DFT results

HSE06 hybrid DFT run on monoclinic Na3CeY2O6 (sodium cerium yttrium oxide) (C2/m) finished: calculated band gap E_g = 3.1 eV
r2SCAN+rVV10 shifted to the HSE06 gap run on triclinic C6H10CuLi2O11 (P-1) finished: direct optical absorption onset E_onset at 1 μm⁻¹ = 5.45 eV, calculated E_onset − E_g = 0.97 eV, direct optical absorption onset E_onset at 10 μm⁻¹ = 6.15 eV, α at 589 nm (direct transitions only) = 0.00 per μm, maximum theoretical PV efficiency for a 0.5-micrometer-thick absorber (direct absorption only) = 0.0 %